Calculated properties

compound, space group, case, functional, remark, result
decomposition of adsorbed WO₂Cl₂ to adsorbed WOCl₂ and adsorbed O on silicon-terminated tetragonal WSi₂(112) with 12.1 preadsorbed oxygen atoms per square nanometer, -, periodic surface cell of 1.24 square nanometres, r2SCAN+rVV10//rev-vdW-DF2, "the same calculation in rev-vdW-DF2 missed its lab check on clean surfaces' barriers; the surface itself rearranges; the layer rearranges into a higher form than its reference, and a lower one may exist; an adsorbed state may be short-lived; it may split as it lands; the barrier may be far too high, as the path may not begin at the reactant's lowest pose; may include a further rebuilding of the surface; only an estimate, as no saddle converged", E_a from the adsorbed reactant 0.25 eV
4H-CSi, -, "(Al_Si + O_C) complex, 4H polytype, charge 0, spin 1/2, on the hexagonal site of C and the quasi-cubic site of Si, about C1 symmetry, nucleus: Si with 3 C at 1.85 to 1.86 Å, with the most spin", HSE, the isotropic part lacks core polarization, smallest-magnitude principal value of the ²⁹Si hyperfine tensor -292 MHz; median-magnitude eigenvalue of A(²⁹Si) -293 MHz; ²⁹Si principal hyperfine coupling constant of largest magnitude -485 MHz
NiSi₂, Fm3̄m, "Co_Si defect, chemical potentials bounded by the elemental phases or spontaneous vacancy formation, competing compounds not considered", r²SCAN, not checked against measurements, "solution energy of Co under Ni-rich conditions, relative to bulk Co -0.46 eV; solution energy of Co under Si-rich conditions, relative to bulk Co -0.29 eV"
cleavage of the Si–O bond by NH₃ in water for the Si(OSiH₃)₃-OH cluster model of SiO₂, -, "3 additional explicit H₂O, etchant at 1 mol L⁻¹, associative reaction path", ωB97M-V/C-PCM//B3LYP-D4, this method missed its lab check; a structure keeps a stray imaginary mode, Gibbs energy ΔG at 25 °C of the third intermediate (an adduct) referenced to infinitely separated reactants 101.9 kJ mol⁻¹